Simulation summary

We ran r²SCAN on CuZnPdF6 (P-31c) and found that its nearest neighbours (Cu–F) is 2.02 Å, its nearest neighbours (Zn–F) is 2.03 Å and its nearest neighbours (Pd–F) is 2.19 Å. We ran r²SCAN on Tl2Zn3RuF12 (R-3m) and found that its volume is 15.7 Å³/atom. We ran r²SCAN+rVV10 on RbAgOsBr₆ (#5) and found that its net moment is 0.00 μB/atom. We ran r²SCAN+U on ZnMoF₆ (#12) and found that its nearest neighbours (Mo–F) is 1.94 Å and its nearest neighbours (Zn–F) is 1.97 Å.